Simulation summary

Co4SiGe (Pmn21) by PBEsol -> total magnetic moment per atom 0.17 μB/atom